Relaxed structures from a DFT study of Ir(CO) adsorbed on Si-terminated IrSi(011) (axes b < a < c) precovered with 15.3 Si per nm²

They can include metastable forms and reference structures, such as a clean host or a free molecule. Learned potentials proposed many of the starting structures, and made any amorphous part.

A slab (CIr49OSi72), relaxed in rev-vdW-DF2 with the first 48 atoms held:
123
Lattice="13.176 0 0 -5.5698 11.9409 0 0 0 25" pbc="T T F"
Si 6.923 2.416 6
Si -0.296 2.818 6
Si 2.237 5.401 6
Si 8.194 5.803 6
Si -2.449 8.386 6
Si 3.507 8.788 6
Si 6.04 11.371 6
Si -1.179 11.774 6
Ir 0.398 0.6 6.788
Ir 4.62 2.107 6.788
Ir 8.888 3.585 6.788
Ir -0.066 5.092 6.788
Ir 4.201 6.571 6.788
Ir 8.423 8.078 6.788
Ir -0.485 9.556 6.788
Ir 3.737 11.063 6.788
Ir 6.696 0.194 7.05
Ir 10.963 1.672 7.05
Ir 2.009 3.179 7.05
Ir 6.277 4.657 7.05
Ir -2.677 6.164 7.05
Ir 1.59 7.643 7.05
Ir 5.812 9.15 7.05
Ir -3.096 10.628 7.05
Si 2.703 0.961 7.837
Si 8.66 1.364 7.837
Si 11.193 3.947 7.837
Si 3.973 4.349 7.837
Si 6.506 6.932 7.837
Si -0.713 7.334 7.837
Si 1.82 9.917 7.837
Si 7.777 10.319 7.837
Si 12.434 0.724 8.916
Si 5.215 1.126 8.916
Si 7.747 3.709 8.916
Si 0.528 4.111 8.916
Si 3.061 6.694 8.916
Si 9.018 7.096 8.916
Si -1.625 9.68 8.916
Si 4.331 10.082 8.916
Ir 10.131 0.415 9.704
Ir 1.222 1.894 9.704
Ir 5.444 3.401 9.704
Ir 9.712 4.879 9.704
Ir 0.758 6.386 9.704
Ir 5.025 7.864 9.704
Ir -3.929 9.371 9.704
Ir 0.339 10.849 9.704
Ir 3.325 0.015 9.991
Ir 7.525 1.507 9.994
Ir -1.382 2.984 9.952
Ir 2.841 4.514 9.956
Ir 7.124 5.97 10.028
Ir -1.845 7.476 10.043
Ir 2.425 8.945 9.987
Ir 6.646 10.452 9.961
Si 3.507 2.311 10.674
Si 9.5 2.675 10.668
Si -1.177 5.261 10.739
Si 4.846 5.615 10.738
Si 7.31 8.247 10.733
Si 0.182 8.606 10.738
Si -4.542 11.609 10.675
Si 2.606 11.221 10.776
Si 0.065 2.005 11.778
Si 8.596 5.013 11.844
Si 1.331 5.483 11.835
Si 3.832 7.943 11.819
Si -0.804 10.981 11.825
Si 5.092 11.303 11.786
Si 6.025 2.485 11.863
Si -3.359 8.306 11.877
Ir 10.96 1.649 12.514
Ir 1.993 3.15 12.54
Ir 5.787 9.118 12.56
Ir -3.142 10.649 12.555
Ir 6.694 0.238 12.68
Ir 4.075 1.239 12.732
Ir -1.118 8.699 12.745
Ir 7.372 11.636 12.735
Ir 8.323 2.698 12.77
Ir 3.566 5.69 12.785
Ir 1.592 7.738 12.801
Ir -0.556 4.273 12.87
Ir 6.262 4.712 12.863
Ir -2.637 6.133 12.9
Ir 7.85 7.21 12.892
Ir 3.213 10.243 12.951
Si 1.778 0.917 13.508
Si 4.276 3.522 13.616
Si 10.333 3.767 13.551
Si 5.492 6.934 13.647
Si 8.158 9.494 13.623
Si 0.814 10.002 13.601
Si 9.109 0.553 13.667
Si -0.352 6.586 13.67
Si 12.039 1.018 14.571
Si 0.945 3.634 14.651
Si 7.89 4.001 14.818
Si 4.765 9.19 14.777
Si 9.096 6.012 14.862
Si 6.215 0.649 15.028
Si -3.058 10.565 15.02
Si 2.66 5.126 15.095
Si -1.118 9.25 15.169
Si 6.469 10.716 15.182
Si 4.097 1.63 15.277
Si 1.628 7.195 15.259
Si 2.48 9.347 15.328
Si 5.858 4.951 15.356
Si 8.213 1.77 15.512
Si -1.6 3.683 15.508
Si 7.581 7.595 15.479
Si -1.9 5.985 15.586
Si 1.976 0.801 15.843
Si 5.377 7.186 16.166
Si 8.297 9.659 16.219
Si 0.607 10.543 16.178
Ir 0.056 2.206 16.286
Si 4.135 3.754 16.325
Si -0.39 7.459 16.52
C 0.666 3.046 17.894
O 1.008 3.571 18.865

A slab (CIr49OSi72), relaxed in rev-vdW-DF2 with the first 48 atoms held:
123
Lattice="13.176 0 0 -5.5698 11.9409 0 0 0 25" pbc="T T F"
Si 6.923 2.416 6
Si -0.296 2.818 6
Si 2.237 5.401 6
Si 8.194 5.803 6
Si -2.449 8.386 6
Si 3.507 8.788 6
Si 6.04 11.371 6
Si -1.179 11.774 6
Ir 0.398 0.6 6.788
Ir 4.62 2.107 6.788
Ir 8.888 3.585 6.788
Ir -0.066 5.092 6.788
Ir 4.201 6.571 6.788
Ir 8.423 8.078 6.788
Ir -0.485 9.556 6.788
Ir 3.737 11.063 6.788
Ir 6.696 0.194 7.05
Ir 10.963 1.672 7.05
Ir 2.009 3.179 7.05
Ir 6.277 4.657 7.05
Ir -2.677 6.164 7.05
Ir 1.59 7.643 7.05
Ir 5.812 9.15 7.05
Ir -3.096 10.628 7.05
Si 2.703 0.961 7.837
Si 8.66 1.364 7.837
Si 11.193 3.947 7.837
Si 3.973 4.349 7.837
Si 6.506 6.932 7.837
Si -0.713 7.334 7.837
Si 1.82 9.917 7.837
Si 7.777 10.319 7.837
Si 12.434 0.724 8.916
Si 5.215 1.126 8.916
Si 7.747 3.709 8.916
Si 0.528 4.111 8.916
Si 3.061 6.694 8.916
Si 9.018 7.096 8.916
Si -1.625 9.68 8.916
Si 4.331 10.082 8.916
Ir 10.131 0.415 9.704
Ir 1.222 1.894 9.704
Ir 5.444 3.401 9.704
Ir 9.712 4.879 9.704
Ir 0.758 6.386 9.704
Ir 5.025 7.864 9.704
Ir -3.929 9.371 9.704
Ir 0.339 10.849 9.704
Ir 2.83 4.468 9.938
Ir 2.438 8.963 9.948
Ir 6.644 10.45 9.944
Ir 3.314 0.01 10.002
Ir 7.534 1.508 9.996
Ir -1.363 3.005 9.977
Ir 7.111 5.969 10.044
Ir -1.839 7.49 10.041
Si 3.498 2.304 10.698
Si 9.507 2.68 10.691
Si -1.19 5.276 10.721
Si 7.309 8.258 10.733
Si 0.167 8.637 10.681
Si -4.559 11.596 10.748
Si 4.803 5.614 10.802
Si 2.628 11.216 10.774
Si 0.129 1.993 11.802
Si 1.435 5.4 11.759
Si 3.93 7.996 11.812
Si -0.805 10.958 11.828
Si 5.156 11.347 11.798
Si 6.07 2.482 11.856
Si 8.601 5.034 11.857
Si -3.351 8.362 11.871
Ir 10.973 1.68 12.501
Ir 1.624 7.723 12.548
Ir 5.857 9.2 12.614
Ir -3.114 10.649 12.621
Ir 6.733 0.22 12.662
Ir 4.09 1.203 12.716
Ir 8.368 2.742 12.826
Ir 2.053 3.218 12.751
Ir -0.532 4.249 12.815
Ir -2.637 6.207 12.837
Ir -1.048 8.696 12.793
Ir 6.265 4.722 12.905
Ir 7.867 7.213 12.852
Ir 3.241 10.208 12.945
Ir 7.443 11.73 12.869
Ir 3.639 5.792 12.97
Si -0.242 6.51 13.421
Si 9.108 0.546 13.594
Si 4.396 3.442 13.623
Si 10.402 3.845 13.57
Si 8.191 9.503 13.638
Si 0.877 9.965 13.584
Si 1.877 0.88 13.694
Si 5.593 7.013 13.707
Si 11.817 1.277 14.725
Si 0.432 2.869 14.682
Si 2.049 6.746 14.706
Si 7.772 4.006 14.834
Si 4.843 9.282 14.829
Si 2.455 4.408 14.894
Si 9.316 5.814 14.978
Si 6.449 0.41 15.106
Si -3.016 10.621 15.094
Si 4.324 1.405 15.221
Si 2.523 8.977 15.207
Si -1.206 9.174 15.217
Si 6.581 10.834 15.152
Si 5.755 4.997 15.414
Si -1.747 6.84 15.362
Si 7.795 7.533 15.407
Si 8.404 1.748 15.537
Ir 0.095 5.138 15.506
Si 11.035 4.048 15.862
Si 2.2 0.819 16.091
Si 5.593 7.256 16.203
Si 8.337 9.646 16.217
Si 0.736 10.178 16.165
Si 4.144 3.533 16.267
Si 10.525 1.909 16.784
C 0.44 5.302 17.355
O 0.675 5.399 18.481

A slab (CIr49OSi72), relaxed in rev-vdW-DF2 with the first 48 atoms held:
123
Lattice="13.176 0 0 -5.5698 11.9409 0 0 0 25" pbc="T T F"
Si 6.923 2.416 6
Si -0.296 2.818 6
Si 2.237 5.401 6
Si 8.194 5.803 6
Si -2.449 8.386 6
Si 3.507 8.788 6
Si 6.04 11.371 6
Si -1.179 11.774 6
Ir 0.398 0.6 6.788
Ir 4.62 2.107 6.788
Ir 8.888 3.585 6.788
Ir -0.066 5.092 6.788
Ir 4.201 6.571 6.788
Ir 8.423 8.078 6.788
Ir -0.485 9.556 6.788
Ir 3.737 11.063 6.788
Ir 6.696 0.194 7.05
Ir 10.963 1.672 7.05
Ir 2.009 3.179 7.05
Ir 6.277 4.657 7.05
Ir -2.677 6.164 7.05
Ir 1.59 7.643 7.05
Ir 5.812 9.15 7.05
Ir -3.096 10.628 7.05
Si 2.703 0.961 7.837
Si 8.66 1.364 7.837
Si 11.193 3.947 7.837
Si 3.973 4.349 7.837
Si 6.506 6.932 7.837
Si -0.713 7.334 7.837
Si 1.82 9.917 7.837
Si 7.777 10.319 7.837
Si 12.434 0.724 8.916
Si 5.215 1.126 8.916
Si 7.747 3.709 8.916
Si 0.528 4.111 8.916
Si 3.061 6.694 8.916
Si 9.018 7.096 8.916
Si -1.625 9.68 8.916
Si 4.331 10.082 8.916
Ir 10.131 0.415 9.704
Ir 1.222 1.894 9.704
Ir 5.444 3.401 9.704
Ir 9.712 4.879 9.704
Ir 0.758 6.386 9.704
Ir 5.025 7.864 9.704
Ir -3.929 9.371 9.704
Ir 0.339 10.849 9.704
Ir 2.445 8.961 9.941
Ir 3.313 0.012 10.021
Ir 7.53 1.506 10.018
Ir -1.359 2.999 9.975
Ir 2.829 4.47 9.968
Ir 7.114 5.975 10.006
Ir -1.837 7.493 9.981
Ir 6.636 10.453 9.966
Si 3.504 2.287 10.737
Si 9.533 2.653 10.686
Si -1.171 5.269 10.686
Si 4.81 5.63 10.746
Si 7.289 8.261 10.723
Si 0.164 8.632 10.668
Si 2.615 11.227 10.746
Si -4.559 11.599 10.734
Si 0.109 2.011 11.801
Si 6.026 2.381 11.846
Si 8.534 4.951 11.836
Si 1.352 5.377 11.798
Si 3.933 7.986 11.832
Si -3.361 8.377 11.81
Si -0.797 10.973 11.849
Si 5.144 11.346 11.831
Ir -2.667 6.166 12.55
Ir 1.584 7.654 12.496
Ir 10.977 1.695 12.574
Ir -3.089 10.598 12.645
Ir 6.727 0.166 12.699
Ir 8.286 2.696 12.744
Ir 6.226 4.69 12.656
Ir -1.064 8.66 12.736
Ir 5.86 9.174 12.698
Ir 4.082 1.227 12.832
Ir 2.035 3.224 12.772
Ir -0.607 4.223 12.82
Ir 7.873 7.167 12.805
Ir 3.227 10.16 12.822
Ir 3.616 5.762 12.861
Ir 7.459 11.704 12.864
Si 9.09 0.505 13.604
Si 1.77 0.929 13.601
Si 4.391 3.511 13.614
Si 10.297 3.862 13.615
Si -0.323 6.522 13.56
Si 8.191 9.473 13.621
Si 0.91 9.86 13.555
Si 5.598 6.905 13.655
Si 11.995 1.274 14.715
Si 9.735 6.295 14.743
Si 2.216 6.844 14.723
Si 0.589 3.03 14.775
Si 2.586 4.438 15.018
Si 5.172 9.118 15.032
Si -2.699 10.066 14.989
Si 6.601 0.152 15.123
Si 8.182 3.363 15.145
Si 6.241 4.736 15.109
Si 2.848 9.065 15.112
Si 4.753 1.512 15.246
Si -0.801 8.723 15.245
Si 6.767 10.854 15.25
Si 7.897 7.531 15.336
Si -0.844 4.761 15.395
Si 2.825 0.361 15.59
Si 8.584 1.115 15.849
Ir 10.118 4.423 16.056
Si 0.207 6.721 16.062
Si 4.482 3.622 16.22
Si 5.78 6.928 16.157
Si 8.533 9.568 16.222
Si 0.952 10.006 16.197
Si 10.588 2.1 16.546
C 9.685 5.095 17.802
O 9.419 5.528 18.841

A slab (Ir48Si72), relaxed in rev-vdW-DF2 with the first 48 atoms held:
120
Lattice="13.176 0 0 -5.5698 11.9409 0 0 0 25" pbc="T T F"
Si 6.923 2.416 6
Si -0.296 2.818 6
Si 2.237 5.401 6
Si 8.194 5.803 6
Si -2.449 8.386 6
Si 3.507 8.788 6
Si 6.04 11.371 6
Si -1.179 11.774 6
Ir 0.398 0.6 6.788
Ir 4.62 2.107 6.788
Ir 8.888 3.585 6.788
Ir -0.066 5.092 6.788
Ir 4.201 6.571 6.788
Ir 8.423 8.078 6.788
Ir -0.485 9.556 6.788
Ir 3.737 11.063 6.788
Ir 6.696 0.194 7.05
Ir 10.963 1.672 7.05
Ir 2.009 3.179 7.05
Ir 6.277 4.657 7.05
Ir -2.677 6.164 7.05
Ir 1.59 7.643 7.05
Ir 5.812 9.15 7.05
Ir -3.096 10.628 7.05
Si 2.703 0.961 7.837
Si 8.66 1.364 7.837
Si 11.193 3.947 7.837
Si 3.973 4.349 7.837
Si 6.506 6.932 7.837
Si -0.713 7.334 7.837
Si 1.82 9.917 7.837
Si 7.777 10.319 7.837
Si 12.434 0.724 8.916
Si 5.215 1.126 8.916
Si 7.747 3.709 8.916
Si 0.528 4.111 8.916
Si 3.061 6.694 8.916
Si 9.018 7.096 8.916
Si -1.625 9.68 8.916
Si 4.331 10.082 8.916
Ir 10.131 0.415 9.704
Ir 1.222 1.894 9.704
Ir 5.444 3.401 9.704
Ir 9.712 4.879 9.704
Ir 0.758 6.386 9.704
Ir 5.025 7.864 9.704
Ir -3.929 9.371 9.704
Ir 0.339 10.849 9.704
Ir -1.373 2.988 9.941
Ir 2.838 4.51 9.947
Ir 3.315 0.011 10
Ir 7.526 1.507 9.999
Ir 7.111 5.965 10.02
Ir -1.831 7.491 10.019
Ir 2.433 8.938 9.984
Ir 6.645 10.454 9.973
Si 3.505 2.309 10.667
Si 9.498 2.668 10.657
Si -1.159 5.269 10.702
Si 7.274 8.268 10.727
Si -4.559 11.609 10.728
Si 4.829 5.623 10.755
Si 0.196 8.588 10.753
Si 2.601 11.222 10.753
Si 0.094 1.979 11.789
Si 8.531 4.969 11.822
Si 1.368 5.505 11.843
Si -3.349 8.333 11.841
Si -0.811 10.963 11.824
Si 5.116 11.286 11.782
Si 6.042 2.456 11.862
Si 3.901 7.986 11.86
Ir 10.938 1.634 12.425
Ir 2.018 3.173 12.54
Ir -2.673 6.109 12.638
Ir -3.133 10.646 12.573
Ir 6.673 0.224 12.666
Ir 4.046 1.215 12.72
Ir 5.843 9.197 12.739
Ir 8.347 2.687 12.81
Ir -0.555 4.226 12.78
Ir 6.274 4.683 12.819
Ir 3.64 5.734 12.834
Ir 7.864 7.171 12.761
Ir -1.096 8.687 12.761
Ir 1.623 7.713 12.864
Ir 3.204 10.223 12.861
Ir 7.416 11.738 12.876
Si 10.368 3.832 13.489
Si 9.111 0.503 13.619
Si 4.315 3.498 13.6
Si -0.426 6.499 13.619
Si 8.207 9.471 13.6
Si 0.832 9.972 13.599
Si 1.79 0.964 13.678
Si 5.59 6.912 13.667
Si 11.641 1.041 14.628
Si 0.947 3.561 14.617
Si 8.12 3.987 14.885
Si 9.774 5.823 15.025
Si 5 9.003 15.034
Si -2.888 10.536 15.014
Si 6.363 0.506 15.068
Si 2.756 4.934 15.126
Si 2.654 9.146 15.142
Si 4.268 1.53 15.23
Si 8.05 7.423 15.249
Si 6.605 10.7 15.157
Si 6.025 4.873 15.289
Si 1.732 7.023 15.251
Si -1.019 9.088 15.273
Si -1.284 3.352 15.368
Si 8.342 1.704 15.528
Si 2.22 0.728 16.027
Si -0.518 6.819 15.964
Si 8.475 9.551 16.146
Si 0.821 10.327 16.144
Si 5.911 7.062 16.22
Si 4.334 3.646 16.299
Si -1.979 5.173 16.898
